DFT results

At the rev-vdW-DF2 level, Ta(N(CH3)2)2 adsorbed on Al-terminated Al3Ta(110) precovered with 17.2 Al per nm² (1.4 nm² cell) shows a shortest Ta–Al bond length between adsorbate and surface of 2.73 Å, a shortest N–Al bond length between adsorbate and surface of 2.00 Å, a longest intra-adsorbate Ta-N bond length of 2.23 Å, a longest intra-adsorbate C-N bond length of 1.49 Å and an adsorbate Ta–C bond length of 2.78 Å.